DFT results

At the r²SCAN level, an O atom (bonded to 1 Ga and 2 Zn; 2.85 Å from the defect) at an O vacancy holding one H (charge -1; as H on metal; the missing O was bonded to 1 In, 1 Ga and 1 Zn; nearest metals Zn at 1.6 Å, Ga at 2.0 Å, In at 2.5 Å, Ga at 3.2 Å and Zn at 3.7 Å) in a-InGaZnO<sub>4</sub> at a low density of 4.75 g/cm³ (remark: such values missed their lab check; a learned potential made the glass; metals trap two of the electrons, and in HSE06 such forms are almost never as stable as charge +1) shows a NQCC C_Q for ¹⁷O of 4.21 MHz and an EFG asymmetry parameter η of 0.83. According to LAK on r²SCAN geometries, an O atom (bonded to 3 In at 2.10 to 2.22 Å) in amorphous InGaZnO_x (In/Ga/Zn molar ratio 3/1/2) (melt-quench model no. 5, without defects) (remark: such values missed their lab check; a learned potential made the glass) has a NQCC C_Q for ¹⁷O of 5.31 MHz. According to LAK on r²SCAN geometries, an O atom (of a hydroxyl; neighbours Zn at 1.98 Å (which has 4 O), Zn at 2.00 Å (4 O), Zn at 2.09 Å (4 O); H at 1.022 Å; 1.02 Å from the defect) at interstitial H (charge +1; as a hydroxyl; nearest metals Zn at 2.3 Å, Zn at 2.3 Å, Zn at 2.7 Å, Zn at 2.7 Å and Ga at 2.8 Å) in amorphous In-Ga-Zn oxide (In:Ga:Zn = 2:1:3) (remark: such values missed their lab check; a learned potential made the glass) has a NQCC C_Q for ¹⁷O of -3.10 MHz and an EFG asymmetry parameter η of 0.72. According to LAK on r²SCAN geometries, an O atom (bonded to 1 Ga and 3 Zn; 3.18 Å from the defect) at an O vacancy holding one H (charge +1; as H on metal; the missing O was bonded to 1 In, 1 Ga and 2 Zn; nearest metals Ga at 1.9 Å, Zn at 2.0 Å, In at 2.5 Å, Zn at 2.6 Å and Zn at 3.3 Å) in amorphous In-Ga-Zn oxide (In:Ga:Zn = 1:1:4) (remark: such values missed their lab check; a learned potential made the glass) has a NQCC C_Q for ¹⁷O of -2.45 MHz.